Calculated properties

BaAgSF (space group P4/nmm); GGA-PBEsol; V/N 20.2 Å^3/atom